DFT results

r²SCAN predicts that the (111) face of cubic Cu4MgY (F-43m) (top layer Y, then Cu) has a work function of 3.14 eV.
r²SCAN gives the (100) surface of A15 V3Sb (Pm-3n) (ending in half a plane of V over V2Sb) a work function of 3.86 eV.